Simulation summary

Calculations on an O vacancy with added H and F near the interface of amorphous SiO2 on amorphous InGaZnO4 (model 2) (0.5 Å into the amorphous InGaZnO4 from interface 1) with r2SCAN meta-GGA (remark: one site in one model; includes a wider rearrangement of the stack; a lower structure may be missing; not checked against measurements) yield a binding energy (positive if bound) relative to a free H atom and a free F atom (charge +2 before and after) of 8.87 eV, a binding energy (positive if bound) relative to a free H atom and a free F atom (Fermi level at the VBM of amorphous InGaZnO4) of 8.87 eV, a binding energy (positive if bound) relative to a free H atom and a free F atom (Fermi level at mid-gap of amorphous InGaZnO4) of 8.87 eV and a binding energy (positive if bound) relative to a free H atom and a free F atom (Fermi level at the CBM of amorphous InGaZnO4) of 8.87 eV.